hybrid DFT (HSE06) predicts that rhombohedral Nb<sub>3</sub>TlO<sub>6</sub> [R-3] has a calculated band gap E<sub>g</sub> of 0.80 eV. DFT (r2SCAN) gives the (0001) face of hexagonal Sn<sub>3</sub>Y<sub>5</sub> [P6<sub>3</sub>/mcm] (remark: on (0001), C next to Y, H to Sn and Y) a DFT-r2SCAN reaction barrier for CH<sub>4</sub> dissociation from the adsorbed molecular precursor of 1.09 eV, a DFT-r2SCAN reaction barrier for CH<sub>4</sub> dissociation starting from the free molecule and clean surface of 0.77 eV and a DFT-r2SCAN transition-state energy for bond cleavage in CH<sub>4</sub> of 0.77 eV. r²SCAN+rVV10 predicts that rhombohedral germanium monosulfide (GeS) [R-3] has a crystal density of 3.63 g/cc, a ΔE vs. competing phases of 52 meV atom⁻¹ and an E<sub>coh</sub> of 3.82 eV per atom. Experiment gives GeS (Pnma) a cohesive energy of 3.71 eV per atom (heats of formation). Experiment gives GeS (amorphous) a density of 3.31 g/cm³ (freshly precipitated powder). DFT (r2SCAN) predicts that tetragonal Ga<sub>2</sub>Ir<sub>2</sub>La [P4/nmm] has a crystal density of 11.63 g/cc, a ΔE vs. competing phases of -24 meV atom⁻¹, an E<sub>coh</sub> of 5.59 eV per atom and a DOS at the Fermi level of 0.41 per eV per atom. DFT (r2SCAN) predicts that orthorhombic ZrPr<sub>2</sub>S<sub>5</sub> [Pnma] has a cell volume per atom of 21.9 A^3/atom. r²SCAN+U predicts that monoclinic VFeSi<sub>2</sub>O<sub>6</sub> [C2/c] has a ΔE<sub>f</sub> of -2.62 eV per atom. r²SCAN+rVV10 predicts that the (0001) face of hexagonal Sn<sub>5</sub>Nb<sub>16</sub>C<sub>12</sub> [P-6m2] has a surface energy γ of 0.57 J/m2. DFT (r2SCAN) predicts that Mg2Ti7O15 [P21/m] has a B<sub>0</sub> of 183 GPa. DFT (r2SCAN) gives monoclinic Nb<sub>8</sub>Ba<sub>5</sub>TlKO<sub>26</sub> [Cm] (remark: with most of the surface rearranged) a relative area of the most exposed facet family in the Wulff construction of 81 %. r²SCAN+rVV10 predicts that orthorhombic niobium tribromide (NbBr<sub>3</sub>) [Pmmn] has a ΔE<sub>f</sub> of -1.04 eV per atom. r²SCAN+rVV10 gives orthorhombic HgMg<sub>2</sub>Te<sub>3</sub> [Pnnm] a B<sub>0</sub> of 35 GPa. DFT (r2SCAN) gives monoclinic SnTi<sub>3</sub>O<sub>8</sub> [P2] a calculated band gap E<sub>g</sub> of 2.85 eV.